DFT results

Compound	System	Functional	Remark	Result
Nb at an Ta site in a-Cu50Ta50	average over sites	PBEsol on r²SCAN geometries	not checked against measurements; a learned potential made the glass; only 2 sites gave a value	substitution energy relative to bulk Nb and bulk Ta -0.02 eV
rhodium replacing one molybdenum atom 1.2 Å beneath the silicon-terminated (10-11) face of hexagonal MoSi2	-	r²SCAN+rVV10 on rescaled rev-vdW-DF2 geometries	the same calculation in rev-vdW-DF2 missed its lab check on pure metals	formation energy of substitutional Rh on the Mo site (referenced to the elemental solids) -0.37 eV; segregation energy ΔE_seg referenced to a like site 4.6 Å beneath the surface (negative values favour this site) -0.76 eV
one Hf atom filling a single Si vacancy in the uppermost plane of the Co/Si-terminated CoSi2 (110) facet	-	RPBE on rescaled rev-vdW-DF2 geometries	the same calculation in rev-vdW-DF2 missed its lab check on pure metals	formation energy of substitutional Hf on the Si site (referenced to the elemental solids) -0.03 eV; segregation energy ΔE_seg referenced to a like site 3.8 Å beneath the surface (negative values favour this site) -0.35 eV
K at an Ru site in a-Ru70Ta30	average over sites	DFT (r2SCAN)	not checked against measurements; a learned potential made the glass	substitution energy relative to bulk K and bulk Ru 5.40 eV
Sc in place of one Al atom 4.7 Å below the Al-terminated θ-CuAl2(001) surface	-	rev-vdW-DF2	this method missed its lab check on pure metals	formation energy of substitutional Sc on the Al site (referenced to the elemental solids) -0.79 eV
Mg substituting for one Si atom at a depth of 5.3 Å in Si-terminated ZrSi2(021)	axes labelled so that c < a < b	RPBE on rescaled rev-vdW-DF2 geometries	the same calculation in rev-vdW-DF2 missed its lab check on pure metals	formation energy of substitutional Mg on the Si site (referenced to the elemental solids) 1.20 eV
Si at an Ni site in a-Ni50Zr50	average over sites	RPBE on r²SCAN geometries	not checked against measurements; a learned potential made the glass; only 2 sites gave a value	substitution energy relative to bulk Si and bulk Ni -0.63 eV
Pd substituting for one W atom at a depth of 5.1 Å in Si-terminated tetragonal WSi2(112)	-	rev-vdW-DF2	this method missed its lab check on pure metals	formation energy of substitutional Pd on the W site (referenced to the elemental solids) 1.19 eV
one Nb atom filling a monovacancy 4.0 Å beneath the Rh(110) surface	-	RPBE on rescaled rev-vdW-DF2 geometries	the same calculation in rev-vdW-DF2 missed its lab check on pure metals	formation energy of substitutional Nb on the Rh site (referenced to the elemental solids) -1.99 eV; segregation energy ΔE_seg referenced to a like site 5.2 Å beneath the surface (negative values favour this site) -0.11 eV
rhodium replacing one titanium atom 2.8 Å below the C54 TiSi2(131) surface terminated by silicon and titanium	a < b < c setting	rev-vdW-DF2	this method missed its lab check on pure metals	formation energy of substitutional Rh on the Ti site (referenced to the elemental solids) 0.63 eV; segregation energy ΔE_seg referenced to a like site 4.6 Å beneath the surface (negative values favour this site) 0.23 eV
single Nb-for-Rh substitution 3.3 Å deep in Si-terminated RhSi(011) (MnP prototype)	lattice parameters b < a < c	RPBE on rescaled rev-vdW-DF2 geometries	the same calculation in rev-vdW-DF2 missed its lab check on pure metals	formation energy of substitutional Nb on the Rh site (referenced to the elemental solids) 1.64 eV
Hf at an Ti site in a-Ti47N33O20	average over sites	RPBE on r²SCAN geometries	not checked against measurements; a learned potential made the glass	substitution energy relative to bulk Hf and bulk Ti 0.31 eV
substitutional Rh at a lattice site 3.4 Å below the ferromagnetic Ni(100) surface	-	r²SCAN+rVV10 on rescaled rev-vdW-DF2 geometries	the same calculation in rev-vdW-DF2 missed its lab check on pure metals	substitution energy ΔE_sub (Rh source: solid Rh, Ni sink: bulk ferromagnetic Ni) 0.10 eV; segregation energy ΔE_seg referenced to a like site 5.2 Å beneath the surface (negative values favour this site) 0.03 eV
one Pd atom filling a monovacancy 3.6 Å beneath the Cu(100) surface	-	RPBE on rescaled rev-vdW-DF2 geometries	the same calculation in rev-vdW-DF2 missed its lab check on pure metals	formation energy of substitutional Pd on the Cu site (referenced to the elemental solids) -0.41 eV; segregation energy ΔE_seg referenced to a like site 5.4 Å beneath the surface (negative values favour this site) 0.00 eV
In at an Ta site in a-TaC	average over sites	RPBE on r²SCAN geometries	not checked against measurements; a learned potential made the glass	substitution energy relative to bulk In and bulk Ta 3.51 eV
substitutional Ir at a lattice site 4.0 Å below the ferromagnetic Co(0001) surface	-	RPBE on rescaled rev-vdW-DF2 geometries	the same calculation in rev-vdW-DF2 missed its lab check on pure metals	substitution energy ΔE_sub (Ir source: solid Ir, Co sink: bulk ferromagnetic Co) 0.07 eV
Ni in place of one N atom 0.8 Å below the N-terminated ε-TaN(10-11) surface	Ni relaxes off the site	RPBE on rescaled rev-vdW-DF2 geometries	the same calculation in rev-vdW-DF2 missed its lab check on pure metals	substitution energy (Ni taken from ferromagnetic solid Ni, N returned to gaseous NH3 minus 3/2 H2) 1.27 eV; segregation energy ΔE_seg referenced to a like site 4.8 Å beneath the surface (negative values favour this site) -3.65 eV
Pd in place of one N atom 4.3 Å below the TiN(100) surface	-	RPBE on rescaled rev-vdW-DF2 geometries	the same calculation in rev-vdW-DF2 missed its lab check on pure metals	ΔE_sub for Pd replacing N, bulk Pd and gas-phase NH3 − 3/2 H2 references 5.45 eV
Bi at an Ta site in a-Ta50C25N25	average over sites	PBEsol on r²SCAN geometries	not checked against measurements; a learned potential made the glass	substitution energy relative to bulk Bi and bulk Ta 4.70 eV
H-substituted Ru(10-11) (one host atom replaced in the top layer)	H displaced to one side of the vacant site, energy includes forming the vacancy	rev-vdW-DF2	this method missed its lab check on pure metals	energy to substitute H for Ru, with H from ½ H2(g) and Ru returned to Ru(s) 0.50 eV; segregation energy ΔE_seg referenced to a like site 4.4 Å beneath the surface (negative values favour this site) -2.10 eV
Ir in place of one Si atom 0.6 Å below the Co/Si-terminated CoSi(100) surface	-	r²SCAN+rVV10 on rescaled rev-vdW-DF2 geometries	the same calculation in rev-vdW-DF2 missed its lab check on pure metals; the slab may have a lower magnetic state; the clean slab may be magnetic	formation energy of substitutional Ir on the Si site (referenced to the elemental solids) 2.04 eV
Sb on W's site in amorphous W36Si14N50	mean over sites	PBEsol on r²SCAN geometries	not checked against measurements; a learned potential made the glass; the glass settled further at some sites	substitution energy relative to bulk Sb and bulk W 2.07 eV
Na at an Ti site in a-Ti47N33O20	average over sites	PBEsol on r²SCAN geometries	not checked against measurements; a learned potential made the glass	substitution energy relative to bulk Na and bulk Ti 2.87 eV
Hf at an W site in a-W2C	average over sites	DFT (r2SCAN)	not checked against measurements; a learned potential made the glass	substitution energy relative to bulk Hf and bulk W -1.30 eV
Re at an W site in a-W50Si20N30	average over sites	PBEsol on r²SCAN geometries	not checked against measurements; a learned potential made the glass	substitution energy relative to bulk Re and bulk W 0.43 eV
substitutional Nb at a top-layer Al site of the Al/Ru-terminated RuAl(110) surface	-	BEEF-vdW on rescaled rev-vdW-DF2 geometries	the same calculation in rev-vdW-DF2 missed its lab check on pure metals	formation energy of substitutional Nb on the Al site (referenced to the elemental solids) 0.20 eV; segregation energy ΔE_seg referenced to a like site 4.2 Å beneath the surface (negative values favour this site) 0.31 eV
Hf on Ti's site in amorphous Ru50Ti50	mean over sites	PBEsol on r²SCAN geometries	not checked against measurements; a learned potential made the glass; only 1 site gave a value	substitution energy relative to bulk Hf and bulk Ti 0.33 eV
Al-terminated NiAl(100) with one Ni atom 1.4 Å below the surface replaced by Si	-	BEEF-vdW on rescaled rev-vdW-DF2 geometries	the same calculation in rev-vdW-DF2 missed its lab check on pure metals; the clean slab may be magnetic; metastable, as the impurity lies over 1 eV lower away from the site	substitution energy ΔE_sub (Si source: solid Si, Ni sink: bulk ferromagnetic Ni) 1.87 eV
W in place of one Ti atom 5.1 Å below the Si/Ti-terminated TiSi(210) surface	axes b < c < a	rev-vdW-DF2	this method missed its lab check on pure metals	formation energy of substitutional W on the Ti site (referenced to the elemental solids) 1.39 eV
La on Zr's site in amorphous Cu50Zr50	mean over sites	PBEsol on r²SCAN geometries	not checked against measurements; a learned potential made the glass; only 1 site gave a value	substitution energy relative to bulk La and bulk Zr 0.76 eV
Si/Ti-terminated Ti5Si3(0001) with one Ti atom 3.8 Å below the surface replaced by Ge	-	r²SCAN+rVV10 on rescaled rev-vdW-DF2 geometries	the same calculation in rev-vdW-DF2 missed its lab check on pure metals; the slab may have a lower magnetic state	formation energy of substitutional Ge on the Ti site (referenced to the elemental solids) 2.23 eV
Au at an Nb site in a-Ni60Nb40	average over sites	DFT (r2SCAN)	not checked against measurements; a learned potential made the glass; only 2 sites gave a value	substitution energy relative to bulk Au and bulk Nb 0.14 eV